Relaxed structures from a DFT study of Te on C's site at the intrinsic stacking fault on (111) in C (Fd-3m)

They can include metastable forms, forms that only their symmetry keeps from distorting, and reference structures, such as a clean host or a free molecule. Many lattices were held, and may come from another functional. Learned potentials proposed many of the starting structures, and made any amorphous part.

A periodic cell with the fault and a point defect at one site (263 C and 1 Te atoms), relaxed in r2SCAN:
264
Lattice="7.5537 -4.3611 0 0 8.7223 0 0 0 22.6721" pbc="T T T"
C 0.883 2.399 1.242
C 2.509 -0.219 1.418
C 3.96 2.298 1.419
C 7.529 -4.341 1.481
C 6.21 -2.153 1.473
C 5.016 0.011 1.497
C 7.487 0.059 1.473
C 6.308 2.203 1.505
C 2.488 4.372 1.481
C 5.039 4.402 1.505
C 1.224 6.518 1.504
C 3.764 6.518 1.505
C 7.441 -2.854 1.951
C 3.783 -0.771 2.02
C 6.262 -0.708 2.009
C 5.076 1.47 2.021
C 7.533 1.47 2.014
C 1.156 3.706 1.951
C 3.8 3.681 2.019
C 6.291 3.652 2.021
C 2.5 5.809 2.021
C 5.011 5.825 2.014
C 1.23 7.952 2.019
Te 2.354 1.545 2.16
C 5.058 -2.918 3.576
C 3.801 -0.753 3.605
C 6.311 -0.736 3.57
C 5.07 1.446 3.605
C 0.052 1.461 3.56
C 1.279 3.586 3.56
C 3.806 3.619 3.604
C 6.322 3.632 3.578
C 0.02 5.8 3.576
C 2.534 5.793 3.578
C 1.287 7.978 3.604
C 6.332 -3.644 4.087
C 5.063 -1.473 4.101
C 6.325 0.713 4.101
C 2.625 1.393 4.072
C 0.028 2.892 4.086
C 5.069 2.898 4.108
C 1.286 5.061 4.087
C 3.801 5.074 4.102
C 2.543 7.245 4.108
C 0.024 7.255 4.102
C 1.292 0.691 4.233
C 3.865 0.676 4.232
C 2.566 2.897 4.233
C 6.329 -3.651 5.647
C 0.034 2.888 5.646
C 1.291 5.066 5.646
C 5.073 -1.476 5.658
C 1.274 0.687 5.729
C 3.866 0.675 5.739
C 6.333 0.705 5.658
C 2.56 2.915 5.729
C 5.072 2.891 5.661
C 3.807 5.074 5.654
C 0.027 7.249 5.654
C 2.55 7.245 5.661
C 3.811 -2.199 6.168
C 6.33 -2.202 6.162
C 2.56 -0.035 6.211
C 5.097 -0.036 6.215
C 1.287 2.164 6.197
C 3.828 2.161 6.211
C 6.328 2.161 6.168
C 0.036 4.341 6.162
C 5.069 4.347 6.164
C 2.551 4.36 6.196
C 1.288 6.52 6.163
C 0.018 8.694 6.196
C 3.807 -2.197 7.711
C 6.325 -2.199 7.708
C 2.551 -0.027 7.731
C 5.083 -0.028 7.735
C 1.283 2.166 7.722
C 3.816 2.164 7.731
C 6.324 2.162 7.711
C 0.031 4.344 7.708
C 5.064 4.347 7.708
C 2.546 4.357 7.723
C 1.285 6.524 7.708
C 0.017 8.699 7.723
C 5.064 -2.923 8.22
C 3.811 -0.748 8.236
C 6.331 -0.748 8.233
C 0.023 1.436 8.228
C 2.547 1.437 8.231
C 5.071 1.434 8.236
C 1.286 3.623 8.228
C 3.806 3.623 8.229
C 6.317 3.616 8.228
C 0.027 5.798 8.22
C 2.544 5.804 8.228
C 1.283 7.976 8.229
C 5.057 -2.919 9.757
C 3.8 -0.742 9.764
C 6.321 -0.743 9.763
C 0.018 1.441 9.76
C 2.539 1.441 9.76
C 5.06 1.44 9.764
C 1.279 3.624 9.76
C 3.798 3.625 9.76
C 6.311 3.621 9.76
C 0.02 5.802 9.757
C 2.538 5.807 9.76
C 1.277 7.981 9.76
C 2.536 -1.464 10.277
C 5.057 -1.466 10.277
C 1.276 0.715 10.274
C 3.797 0.715 10.276
C 6.316 0.714 10.277
C 0.02 2.895 10.278
C 2.536 2.898 10.274
C 5.054 2.896 10.277
C 1.277 5.079 10.274
C 3.795 5.079 10.274
C 6.312 5.076 10.274
C 0.016 7.257 10.274
C 2.527 -1.459 11.831
C 5.046 -1.46 11.831
C 1.268 0.72 11.829
C 3.787 0.721 11.83
C 6.306 0.72 11.831
C 0.011 2.901 11.831
C 2.527 2.902 11.829
C 5.045 2.902 11.831
C 1.268 5.083 11.83
C 3.786 5.083 11.83
C 6.304 5.082 11.83
C 0.008 7.262 11.83
C 5.043 -2.912 12.349
C 3.784 -0.732 12.349
C 6.303 -0.732 12.35
C 0.007 1.449 12.349
C 2.525 1.449 12.348
C 5.043 1.449 12.349
C 1.267 3.63 12.349
C 3.784 3.63 12.349
C 6.302 3.63 12.349
C 0.007 5.81 12.349
C 2.525 5.811 12.349
C 1.266 7.991 12.349
C 5.034 -2.907 13.904
C 7.552 -2.907 13.904
C 1.257 -0.727 13.904
C 3.775 -0.726 13.904
C 6.293 -0.727 13.904
C 2.516 1.454 13.903
C 5.034 1.454 13.904
C 7.552 1.454 13.904
C 1.258 3.635 13.904
C 3.775 3.635 13.904
C 6.293 3.635 13.904
C 2.516 5.815 13.904
C 6.291 -3.633 14.419
C 2.514 -1.452 14.419
C 5.031 -1.452 14.419
C 7.55 -1.452 14.419
C 1.255 0.729 14.418
C 3.772 0.729 14.418
C 6.291 0.729 14.418
C 2.514 2.909 14.418
C 5.032 2.909 14.419
C 7.55 2.909 14.419
C 1.255 5.09 14.419
C 3.773 5.09 14.419
C 6.283 -3.628 15.95
C 5.023 -1.447 15.949
C 3.764 0.734 15.949
C 6.282 0.734 15.949
C 1.248 5.094 15.95
C 2.506 -1.447 15.951
C 7.542 -1.447 15.951
C 1.247 0.733 15.95
C 2.506 2.914 15.95
C 5.024 2.914 15.951
C 7.542 2.913 15.95
C 3.766 5.094 15.95
C 7.54 -4.354 16.46
C 3.763 -2.173 16.461
C 6.28 -2.173 16.46
C 2.503 0.008 16.461
C 5.019 0.009 16.457
C 7.54 0.008 16.46
C 1.245 2.188 16.461
C 3.762 2.188 16.461
C 6.281 2.188 16.461
C 2.505 4.368 16.46
C 5.022 4.369 16.461
C 1.245 6.549 16.461
C 7.534 -4.35 17.992
C 6.271 -2.168 17.992
C 2.496 0.012 17.995
C 5.01 0.014 17.987
C 7.531 0.013 17.992
C 1.238 2.192 17.995
C 3.756 2.193 17.995
C 6.274 2.193 17.995
C 2.498 4.372 17.992
C 5.016 4.373 17.995
C 1.239 6.552 17.995
C 3.756 6.553 17.995
C 5.012 -2.895 18.506
C 7.529 -2.896 18.502
C 3.752 -0.713 18.504
C 6.262 -0.708 18.493
C 2.495 1.466 18.508
C 5.011 1.468 18.504
C 7.531 1.467 18.506
C 1.237 3.649 18.502
C 3.756 3.648 18.505
C 6.275 3.648 18.504
C 2.496 5.824 18.504
C 1.236 8.006 18.505
C 5.006 -2.891 20.041
C 7.519 -2.889 20.032
C 3.745 -0.712 20.038
C 6.249 -0.701 20.016
C 2.489 1.47 20.045
C 5.007 1.474 20.039
C 7.524 1.471 20.041
C 1.225 3.655 20.032
C 3.752 3.653 20.039
C 6.272 3.653 20.037
C 2.49 5.825 20.037
C 1.23 8.007 20.039
C 4.997 -1.433 20.546
C 7.494 -1.419 20.508
C 1.226 0.74 20.548
C 6.257 0.75 20.546
C 2.49 2.929 20.548
C 5.017 2.931 20.545
C 2.488 7.272 20.544
C 6.265 -3.617 20.552
C 3.748 0.743 20.557
C 7.527 2.923 20.556
C 1.228 5.105 20.552
C 3.75 5.103 20.556
C 7.474 -1.408 22.008
C 6.26 -3.611 22.091
C 4.992 -1.436 22.086
C 1.213 0.742 22.081
C 3.754 0.74 22.101
C 6.257 0.755 22.086
C 2.481 2.939 22.081
C 5.024 2.938 22.074
C 7.527 2.923 22.099
C 1.221 5.107 22.091
C 3.75 5.103 22.098
C 2.486 7.262 22.073
C 1.151 2.243 22.505
C 6.236 -2.152 22.585
C 2.49 -0.023 22.582
C 5.007 0.017 22.614
C 7.499 0.037 22.585
C 3.782 2.216 22.583
C 6.273 2.202 22.613
C 2.488 4.382 22.609
C 5.013 4.384 22.615
C 7.521 4.376 22.609
C 1.227 6.549 22.614
C 3.747 6.549 22.613

A periodic cell with the fault and a point defect at one site (263 C and 1 Te atoms), relaxed in r2SCAN:
264
Lattice="7.5537 -4.3611 0 0 8.7223 0 0 0 22.6721" pbc="T T T"
C 6.226 -2.166 1.514
C 2.519 -0.428 1.456
C 0.009 0.004 1.508
C 5.027 0.004 1.508
C 7.505 0.05 1.514
C 6.364 2.195 1.514
C 0.89 2.392 1.456
C 4.145 2.392 1.456
C 2.518 4.349 1.508
C 5.085 4.411 1.514
C 1.239 6.472 1.514
C 3.797 6.472 1.514
Te 2.518 1.452 1.789
C 7.445 -2.868 2.033
C 3.796 -0.843 2.033
C 6.264 -0.71 2.03
C 5.144 1.493 2.033
C 1.169 3.706 2.033
C 3.867 3.706 2.033
C 6.326 3.651 2.03
C 0 5.813 2.028
C 2.518 5.778 2.03
C 5.036 5.813 2.028
C 1.241 7.879 2.033
C 7.534 -2.895 3.585
C 3.775 -0.753 3.585
C 6.281 -0.72 3.581
C 5.056 1.466 3.585
C 1.237 3.643 3.585
C 3.799 3.643 3.585
C 6.309 3.641 3.581
C 0 5.813 3.582
C 2.518 5.797 3.581
C 5.036 5.813 3.582
C 1.261 7.969 3.585
C 2.518 1.452 3.761
C 6.293 -3.633 4.103
C 5.035 -1.459 4.103
C 7.541 -1.448 4.1
C 1.239 0.714 4.126
C 3.797 0.714 4.126
C 6.297 0.728 4.103
C 2.518 2.928 4.126
C 5.048 2.913 4.1
C 1.256 5.087 4.103
C 3.78 5.087 4.103
C 0.002 7.264 4.103
C 2.518 7.253 4.1
C 5.037 -1.457 5.646
C 7.549 -1.452 5.644
C 6.297 0.725 5.646
C 5.041 2.909 5.644
C 1.258 5.088 5.646
C 3.778 5.088 5.646
C 6.293 5.087 5.646
C -0.001 7.265 5.646
C 2.518 7.261 5.644
C 1.242 0.716 5.658
C 3.794 0.716 5.658
C 2.518 2.925 5.658
C 6.294 -2.182 6.159
C 2.518 -0.007 6.158
C 5.043 -0.006 6.167
C 1.255 2.182 6.158
C 3.782 2.182 6.158
C 6.296 2.179 6.159
C 0 4.361 6.159
C 2.518 4.368 6.167
C 5.036 4.361 6.158
C 7.547 4.355 6.167
C 1.258 6.539 6.159
C 3.778 6.54 6.158
C 6.295 -2.182 7.698
C 2.518 -0.003 7.697
C 5.04 -0.004 7.702
C 1.258 2.18 7.697
C 3.779 2.18 7.697
C 6.295 2.179 7.698
C 0 4.36 7.698
C 2.518 4.364 7.702
C 5.036 4.36 7.698
C 7.55 4.357 7.702
C 1.259 6.54 7.698
C 3.777 6.54 7.698
C 3.778 -0.729 8.211
C 6.297 -0.729 8.214
C -0.001 1.452 8.211
C 2.518 1.452 8.208
C 5.037 1.452 8.212
C 1.259 3.634 8.211
C 3.777 3.634 8.212
C 6.294 3.632 8.214
C 0 5.813 8.211
C 2.518 5.815 8.214
C 5.036 5.813 8.211
C 1.258 7.993 8.212
C 3.777 -0.728 9.748
C 6.296 -0.729 9.749
C 0 1.452 9.748
C 2.518 1.452 9.747
C 5.036 1.452 9.748
C 1.259 3.633 9.748
C 3.777 3.633 9.748
C 6.294 3.632 9.749
C 0 5.814 9.748
C 2.518 5.815 9.749
C 5.036 5.813 9.748
C 1.259 7.994 9.748
C 2.518 -1.455 10.266
C 5.036 -1.455 10.265
C 1.259 0.726 10.265
C 3.777 0.726 10.264
C 6.296 0.725 10.266
C 0.001 2.906 10.266
C 2.518 2.906 10.265
C 5.036 2.906 10.266
C 1.259 5.087 10.266
C 3.777 5.087 10.266
C 6.295 5.086 10.266
C 0 7.267 10.266
C 5.036 -1.455 11.825
C 1.259 0.726 11.825
C 3.777 0.725 11.825
C 6.295 0.725 11.825
C 0 2.906 11.826
C 2.518 2.906 11.825
C 5.036 2.906 11.826
C 1.259 5.087 11.825
C 3.777 5.086 11.825
C 6.295 5.086 11.825
C 0 7.267 11.825
C 2.518 7.267 11.826
C 3.777 -0.728 12.346
C 6.295 -0.728 12.346
C 0 1.452 12.346
C 2.518 1.452 12.345
C 5.036 1.452 12.346
C 1.259 3.633 12.346
C 3.777 3.633 12.346
C 6.295 3.633 12.346
C 0 5.813 12.346
C 2.518 5.813 12.346
C 5.036 5.813 12.346
C 1.259 7.994 12.346
C 3.777 -0.728 13.906
C 6.295 -0.728 13.906
C 0.001 1.452 13.906
C 2.518 1.452 13.905
C 5.036 1.452 13.906
C 1.259 3.633 13.906
C 3.777 3.633 13.906
C 6.295 3.633 13.906
C 0 5.813 13.906
C 2.518 5.813 13.906
C 5.036 5.813 13.906
C 1.259 7.994 13.906
C 5.036 -1.455 14.422
C 1.26 0.726 14.422
C 3.777 0.726 14.422
C 6.295 0.725 14.422
C 0 2.906 14.423
C 2.518 2.906 14.422
C 5.036 2.906 14.423
C 1.259 5.087 14.422
C 3.777 5.087 14.422
C 6.295 5.087 14.422
C 0 7.267 14.422
C 2.518 7.267 14.423
C 5.036 -1.455 15.958
C 1.26 0.726 15.958
C 3.776 0.726 15.958
C 6.295 0.726 15.958
C 0 2.906 15.96
C 2.518 2.905 15.958
C 5.036 2.906 15.96
C 1.259 5.086 15.959
C 3.777 5.086 15.958
C 6.295 5.087 15.958
C 0.001 7.267 15.958
C 2.518 7.267 15.96
C 6.295 -2.182 16.471
C 0.002 -0.001 16.47
C 2.518 -0.001 16.472
C 5.034 -0.001 16.47
C 1.26 2.179 16.472
C 3.777 2.179 16.473
C 6.295 2.179 16.471
C 0 4.36 16.471
C 2.518 4.358 16.47
C 5.036 4.36 16.471
C 1.259 6.54 16.471
C 3.777 6.54 16.471
C 6.294 -2.181 18.009
C 0.003 0 18.006
C 2.518 -0.001 18.012
C 5.033 0 18.006
C 7.553 -0.001 18.009
C 1.26 2.178 18.012
C 3.777 2.179 18.012
C 6.296 2.18 18.009
C 2.518 4.356 18.006
C 5.037 4.36 18.009
C 1.26 6.539 18.009
C 3.777 6.539 18.009
C 3.776 -0.728 18.522
C 6.289 -0.725 18.516
C 0.001 1.452 18.522
C 2.518 1.452 18.528
C 5.035 1.452 18.522
C 1.259 3.632 18.522
C 3.777 3.632 18.522
C 6.301 3.636 18.516
C 0 5.813 18.522
C 2.518 5.806 18.516
C 5.036 5.813 18.522
C 1.26 7.994 18.522
C 6.285 -0.723 20.049
C 6.305 3.639 20.049
C 2.518 5.801 20.049
C 7.552 -2.906 20.061
C 3.775 -0.732 20.061
C 2.518 1.452 20.074
C 5.037 1.456 20.061
C 1.255 3.632 20.061
C 3.781 3.632 20.061
C 0 5.813 20.06
C 5.036 5.813 20.06
C 1.262 7.99 20.061
C 6.299 -3.631 20.572
C 5.03 -1.454 20.572
C 7.533 -1.443 20.557
C 1.259 0.725 20.582
C 3.778 0.725 20.582
C 6.291 0.73 20.572
C 2.518 2.906 20.582
C 5.057 2.918 20.557
C 1.257 5.081 20.572
C 3.779 5.081 20.572
C 2.518 7.243 20.557
C 0.006 7.268 20.572
C 6.299 -3.624 22.115
C 5.024 -1.458 22.115
C 7.5 -1.424 22.076
C 1.25 0.72 22.137
C 3.786 0.72 22.137
C 6.291 0.737 22.115
C 2.518 2.916 22.136
C 5.09 2.937 22.077
C 1.251 5.077 22.115
C 3.786 5.077 22.115
C 2.518 7.204 22.077
C 0.012 7.264 22.115
C 6.271 -2.17 22.625
C 2.518 -0.094 22.604
C 5.036 -0.001 22.638
C 7.531 0.013 22.625
C 1.179 2.225 22.605
C 3.857 2.225 22.604
C 6.319 2.191 22.625
C 2.518 4.359 22.637
C 5.059 4.374 22.625
C 1.258 6.513 22.625
C 3.779 6.513 22.625
C 0.001 8.721 22.638

A periodic cell with the fault and a point defect at one site (263 C and 1 Te atoms), relaxed in r2SCAN:
264
Lattice="7.5537 -4.3611 0 0 8.7223 0 0 0 22.6721" pbc="T T T"
C 2.466 -0.359 1.314
C 4.065 2.406 1.309
C 1.113 2.264 1.447
C 6.279 -2.175 1.507
C 5.034 0 1.485
C 7.54 0.01 1.507
C 6.361 2.19 1.486
C 2.529 4.361 1.491
C 5.083 4.404 1.496
C 1.245 6.479 1.497
C 3.801 6.479 1.487
C 0.005 8.711 1.491
C 5.054 -2.906 2.016
C 7.52 -2.903 2.026
C 3.78 -0.813 1.989
C 6.288 -0.724 2.022
C 5.112 1.493 1.987
C 6.316 3.64 2.016
C 1.237 3.66 2.026
C 3.843 3.708 1.981
C 0.007 5.797 2.016
C 2.523 5.792 2.017
C 1.227 7.901 1.983
Te 2.702 1.35 2.139
C 7.532 -2.896 3.604
C 3.746 -0.722 3.58
C 6.273 -0.716 3.579
C 5.013 1.474 3.578
C 7.541 1.457 3.578
C 1.236 3.644 3.603
C 3.775 3.636 3.582
C 6.291 3.642 3.574
C 2.507 5.81 3.575
C 5.025 5.82 3.578
C 1.254 7.992 3.584
C 5.018 -1.445 4.097
C 7.531 -1.443 4.108
C 6.276 0.735 4.096
C 2.424 1.503 4.054
C 5.027 2.918 4.097
C 7.543 2.913 4.095
C 1.243 5.097 4.102
C 3.764 5.09 4.095
C 6.277 5.094 4.102
C 2.502 7.267 4.097
C 1.196 0.73 4.221
C 3.761 0.733 4.211
C 2.481 2.955 4.221
C 5.019 -1.445 5.649
C 6.276 0.734 5.649
C 7.532 -1.444 5.66
C 1.199 0.711 5.723
C 3.777 0.724 5.726
C 5.02 2.916 5.651
C 7.534 2.913 5.652
C 2.499 2.962 5.723
C 1.242 5.101 5.655
C 3.76 5.098 5.652
C 6.273 5.092 5.656
C 2.5 7.274 5.652
C 3.762 -2.172 6.162
C 6.275 -2.174 6.165
C 2.495 -0.003 6.198
C 5.03 0.001 6.192
C 7.536 0.01 6.165
C 1.228 2.195 6.205
C 3.766 2.197 6.197
C 6.277 2.186 6.162
C 2.501 4.395 6.202
C 5.016 4.369 6.164
C 7.514 4.355 6.203
C 1.24 6.551 6.164
C 6.278 -2.175 7.708
C 2.499 0 7.722
C 5.03 0.001 7.72
C 7.539 0.008 7.708
C 1.235 2.192 7.727
C 3.766 2.193 7.722
C 6.279 2.186 7.707
C 2.503 4.384 7.727
C 5.019 4.368 7.709
C 7.524 4.359 7.727
C 1.243 6.55 7.709
C 3.763 6.549 7.707
C 7.533 -2.903 8.23
C 3.765 -0.723 8.226
C 6.284 -0.723 8.227
C 2.502 1.461 8.227
C 5.025 1.459 8.226
C 7.539 1.46 8.219
C 1.243 3.647 8.23
C 3.762 3.647 8.23
C 6.274 3.637 8.23
C 2.503 5.828 8.229
C 5.021 5.821 8.219
C 1.239 7.998 8.23
C 7.539 -2.904 9.76
C 3.767 -0.724 9.758
C 6.287 -0.724 9.759
C 2.506 1.458 9.758
C 5.026 1.458 9.758
C 7.542 1.459 9.756
C 1.247 3.642 9.76
C 3.766 3.642 9.76
C 6.279 3.636 9.761
C 2.507 5.825 9.761
C 5.024 5.819 9.756
C 1.245 7.998 9.76
C 5.027 -1.45 10.273
C 2.508 -1.448 10.276
C 7.544 -1.45 10.276
C 1.247 0.73 10.273
C 3.768 0.73 10.272
C 6.286 0.73 10.273
C 2.508 2.913 10.273
C 5.024 2.911 10.276
C 7.542 2.91 10.274
C 1.249 5.094 10.274
C 3.767 5.094 10.274
C 6.282 5.091 10.274
C 2.512 -1.451 11.83
C 5.031 -1.452 11.829
C 7.548 -1.452 11.83
C 1.253 0.729 11.829
C 3.772 0.728 11.829
C 6.29 0.729 11.829
C 2.512 2.91 11.829
C 5.029 2.909 11.83
C 7.547 2.909 11.83
C 1.253 5.091 11.83
C 3.771 5.091 11.83
C 6.288 5.089 11.83
C 7.549 -2.906 12.348
C 3.773 -0.726 12.348
C 6.29 -0.726 12.349
C 2.513 1.455 12.347
C 5.031 1.455 12.348
C 7.549 1.455 12.349
C 1.254 3.636 12.348
C 3.772 3.636 12.349
C 6.29 3.635 12.349
C 2.513 5.817 12.349
C 5.031 5.816 12.349
C 1.254 7.997 12.349
C 3.777 -0.728 13.904
C 6.294 -0.728 13.904
C 0 1.453 13.904
C 2.518 1.453 13.903
C 5.035 1.453 13.904
C 1.259 3.633 13.904
C 3.776 3.633 13.904
C 6.294 3.633 13.904
C 0 5.814 13.904
C 2.517 5.814 13.904
C 5.035 5.814 13.904
C 1.259 7.995 13.904
C 6.295 -3.635 14.419
C 2.519 -1.455 14.419
C 5.037 -1.455 14.419
C 1.26 0.726 14.418
C 3.778 0.725 14.419
C 6.296 0.725 14.419
C 0.001 2.906 14.419
C 2.519 2.905 14.418
C 5.036 2.906 14.419
C 1.259 5.086 14.419
C 3.778 5.086 14.419
C 0.001 7.267 14.419
C 1.264 0.724 15.95
C 2.522 2.903 15.95
C 6.299 -3.637 15.95
C 2.522 -1.457 15.951
C 5.04 -1.457 15.951
C 3.781 0.723 15.951
C 6.299 0.723 15.951
C 0.004 2.904 15.951
C 5.04 2.904 15.951
C 1.263 5.084 15.95
C 3.781 5.084 15.95
C 0.005 7.265 15.95
C 6.3 -2.184 16.462
C 0.007 -0.003 16.459
C 2.524 -0.004 16.462
C 5.041 -0.004 16.461
C 1.265 2.176 16.462
C 3.782 2.176 16.462
C 6.301 2.177 16.461
C 0.005 4.357 16.462
C 2.523 4.355 16.459
C 5.041 4.358 16.461
C 1.264 6.537 16.461
C 3.782 6.537 16.461
C 6.303 -2.186 17.996
C 0.012 -0.004 17.99
C 2.528 -0.006 17.997
C 5.045 -0.006 17.994
C 1.268 2.175 17.996
C 3.786 2.174 17.997
C 6.305 2.175 17.995
C 0.008 4.355 17.996
C 2.526 4.352 17.99
C 5.046 4.356 17.994
C 1.268 6.534 17.994
C 3.786 6.534 17.995
C 5.046 -2.913 18.507
C 1.269 -0.733 18.504
C 3.788 -0.734 18.506
C 6.303 -0.732 18.507
C 0.01 1.449 18.506
C 2.528 1.447 18.51
C 5.047 1.447 18.506
C 1.268 3.627 18.506
C 3.787 3.628 18.504
C 6.311 3.633 18.499
C 0.01 5.808 18.507
C 2.527 5.8 18.499
C 5.049 -2.915 20.043
C 3.79 -0.74 20.039
C 6.303 -0.733 20.042
C 0.011 1.449 20.041
C 2.529 1.446 20.048
C 5.053 1.448 20.039
C 1.268 3.626 20.041
C 3.795 3.628 20.036
C 6.319 3.634 20.026
C 0.012 5.806 20.043
C 2.53 5.793 20.027
C 1.273 7.982 20.036
C 5.072 2.913 20.526
C 2.531 7.234 20.527
C 6.312 -3.637 20.552
C 5.048 -1.462 20.558
C 1.268 0.718 20.554
C 3.792 0.717 20.554
C 6.308 0.72 20.558
C 0.005 2.904 20.551
C 2.53 2.903 20.554
C 1.269 5.074 20.553
C 3.791 5.075 20.55
C 0.018 7.262 20.55
C 5.09 2.922 22.038
C 2.531 7.214 22.04
C 6.313 -3.632 22.094
C 5.047 -1.465 22.1
C 1.262 0.706 22.093
C 3.799 0.713 22.089
C 6.309 0.722 22.1
C 0.001 2.907 22.084
C 2.537 2.914 22.092
C 1.266 5.07 22.094
C 3.797 5.077 22.09
C 0.02 7.256 22.09
C 2.513 -0.087 22.541
C 3.85 2.228 22.539
C 6.304 -2.184 22.619
C 5.049 -0.008 22.613
C 1.251 2.185 22.595
C 6.328 2.18 22.602
C 0.007 4.354 22.619
C 2.53 4.357 22.613
C 5.068 4.371 22.6
C 1.267 6.509 22.601
C 3.794 6.513 22.603
C 0.009 8.713 22.614
